Compound, Space group, Case, Theory, Remark, Result
"chlorinated monoclinic HfO2(-111), with 2.3 terminal Cl and 6.9 bridging Cl per nm²", -, "etch step *HfCl3 + HCl(g) → *HfCl3-Cl + H (on 1 O) (HCl splitting its H-Cl bond), 1.31 nm² cell", r²SCAN+rVV10, not checked against measurements; includes the strain of a crowded layer, "pre-reaction adsorption energy, negative for a bound state -0.28 eV; reaction energy relative to the separated reactants 0.92 eV"
a-InGaZnO (In:Ga:Zn = 2:1:1), -, "O atom (bonded to 2 In and 2 Zn; 3.23 Å from the defect) at an O vacancy holding two H (charge 0; as two H on metals; the missing O was bonded to 2 In and 2 Zn; nearest metals Zn at 2.0 Å, In at 2.1 Å, In at 2.2 Å, Zn at 2.5 Å and Zn at 3.4 Å)", DFT-r2SCAN, not checked against measurements; a learned potential made the glass; with the core hole its sign may differ, "O 1s binding energy shift in the initial-state approximation, relative to the O mean in the pristine film 0.06 eV; initial-state oxygen 1s core-electron binding energy minus that of the same atom without the defect 0.17 eV"
decomposition of surface-bound CH₃CH₂CHC to surface-bound CH₃CHCHC and hydrogen adatom on Ru(0001), -, -, rev-vdW-DF2, not checked against measurements, ΔrE for separately adsorbed species -0.20 eV
a-SiO₂ with 4.1 OH/nm², -, "reaction O-H* + O-GaEt2* → (O)2GaEt* + C2H6 (later ligand exchange; following O-H* + GaEt3 → O-GaEt2* + C2H6; the grafted Ga is bonded to one O and one OH of the surface), slab model with a 1.45 nm² lateral cell", RPBE//r²SCAN+rVV10, not checked against measurements; one patch of a glass that a learned potential made, reaction energy to the separated products -0.73 eV; pre-desorption reaction energy (to adsorbed products) -0.61 eV; E_des (product) -0.12 eV
short-circuited TiN(111)/Hf₀.₅Zr₀.₅O₂(001)/TiN(111) capacitor with a polar Pca2_1 film and Ti-terminated electrodes, -, "film: 8 cation layers of ordered alloy, electrodes: rock-salt TiN strained to film, model: abrupt and single-domain, P reference: cubic fluorite, top interface: 1/2 O added per outermost cation, P direction: away from top", RPBE on r²SCAN+rVV10 geometries, the same calculation in HSE06 missed its lab check; the film became distorted at an interface, electron injection barrier at the electrode from which the polarization points away 0.59 eV; n-type Schottky barrier with polarisation pointing towards the interface 0.46 eV; hole barrier height for polarization directed away from the interface 3.54 eV; Φp (P pointing toward the interface) 3.67 eV
a free-standing (011) film of 8 cation layers cut from polar orthorhombic (Pca21) ZrO2, -, "polar axis c, at +1.5% biaxial strain, bare, faces named by its polarization as cut", PBEsol on r²SCAN+rVV10 geometries, not checked against measurements, energy of the equally strained parent crystal relative to the unstrained bulk monoclinic (P21/c) phase 73.4 meV per cation
Nb, No. 229, "substrate-free layer, 3.05 nm thick, parallel to the (110) plane, [001] transport, 13 ML slab, 300 K", DFT-r2SCAN, not checked against measurements, conductance per unit width in the ballistic limit 67.9 G₀/nm; Sharvin conductance per unit area 1.72 ×10¹⁵ S/m²; per-area ballistic conductance ratio (G/A)/(G/A)_bulk 0.903; conductivity relative to bulk at the same constant relaxation time 0.822
Gd-substituted wurtzite Ga₀.₇₅Sc₀.₂₅N (4.17% cation-site substitution), -, "fully relaxed Ga₃₄Sc₁₂Gd₂N₄₈ supercell, one special quasi-random structure", DFT (LDA), the same calculation in r2SCAN+rVV10 missed its lab check, "high-frequency relative permittivity ε∞ perpendicular to c 6.19; ε∞,∥ 6.33"
"HfCl4 adsorbed on GaN(10-10), with one F on each top Ga and one H on each top N", -, "coverage 1.01 per nm², intact", RPBE-D3//r²SCAN+rVV10, "not checked against measurements; at best metastable, as a reacted form is lower in r2SCAN+rVV10", adsorption energy E_ads (negative = exothermic) -1.20 eV
gas-phase dissociative electron attachment e⁻ + SiMe(NC4H8) → SiMe⁻ + NC4H8, -, ligand: pyrrolidino, PBE0-D3(BJ)//ωB97X-D3(BJ), not checked against measurements, 0 K thermochemical threshold energy 2.92 eV
gaseous CoCp(CO), -, name: carbonyl(cyclopentadienyl)cobalt, ωB97X-D3(BJ), -, zero-point energy correction 2.514 eV
Si₂₇C₁₈O₄₅H₅₄ supercell representing low-k OSG (SiCOH) with 2 terminal methyls per 3 Si, -, "reaction Si-CH3 + HCl → Si-Cl + CH4 of one molecule with one Si-CH3 bond, scissile bond of 1.84 Å chosen to give a low-energy transition structure, attacked Si center bearing 3 O and 1 C, departing C bearing 3 H and 1 Si, angled 109°, 112° and 112° from that bond", transition-state theory on r²SCAN+rVV10, not checked against measurements; the glass is a bond-switching model; no tunnelling or back reaction, "log₁₀ A (pre-exponential factor A in s⁻¹, with zero-point correction, 900 °C) 12.6"
a-InGaZnO (In:Ga:Zn = 3:1:2), -, "In atom (bonded to 6 O at 2.10 to 2.45 Å), non-defective cell, melt-quench realization 2", r²SCAN with semicore states, "such values missed their lab check, which had only other elements; a learned potential made the glass", indium-115 quadrupolar coupling C_Q -265 MHz
β-Si₃N₄(0001) surface with 6.0 NH₂/nm² and 6.0 NH/nm², -, "reaction N-H* + SiH2(NEt2)2 → N-SiH2(NEt2)* + HNEt2 (first ligand exchange), slab model with a 1.50 nm² lateral cell", ωB97M-V//r²SCAN+rVV10, r2SCAN+rVV10 missed its lab check on barriers, activation energy with respect to the adsorbed reactant 1.36 eV; energy of the transition state above the separated reactants 0.65 eV; reverse reaction barrier relative to the adsorbed product state 1.49 eV; overall kinetic barrier for reaction and desorption (largest cumulative climb between any state and a later one) 1.36 eV
D022 Al₃Ti, No. 139, "tetragonal D0_22-ordered, space group I4/mmm (No. 139)", TASK, not checked against measurements, AFS (sum of spin-up and spin-down) 21.3 Å⁻²; vF (Fermi-surface average) 6.11 ×10⁵ m/s; density of states at the Fermi level 0.368 states/(eV atom)
0.25 ML O(fcc)/Ir(111)-(2×2), -, "surface Ir atom (bonded to H and 9 Ir, and to Si of the adsorbate; 1.1 Å below the adsorbate-free surface's top heavy atom; one of 2 alike) beside reacted SiH3Cl (split into ClSi (on Ir and O), 2 × H (on Ir) and OH (with O from the slab, with no bond to the surface)), surface concentration Γ = 0.98 nm⁻²", r²SCAN+rVV10, other products may be lower, iridium–hydrogen bond length 1.60 Å; minimum Ir–Ir bond length 2.71 Å; maximum Ir–Ir bond length 2.82 Å; r(Ir_surf–Si_ads) 2.35 Å